r2SCAN+rVV10 run on monoclinic PbCsAsS4 in P21 finished: calculated minimum direct energy gap = 2.20 eV, calculated E_gap with SO coupling = 2.02 eV
DFT-r2SCAN run on tetragonal Zr-Ag-Sn compound ZrAgSn2 in P4/nmm finished: formation energy per atom = -0.31 eV per atom
DFT-r2SCAN run on monoclinic yttrium zinc sulfide (Y8Zn2S) in C2/m finished: electronic density of states at the Fermi level N(EF) = 0.55 per eV per atom
DFT-r2SCAN run on monoclinic Zr-Ti-Co compound Zr2Ti2Co in C2/m finished: atomic volume = 18.3 Å^3/atom